Q: What does r²SCAN give for the copper aluminum oxide CuAl3O5 (P2_1/m, monoclinic)?
A: The calculated band gap E_g is 2.5 eV.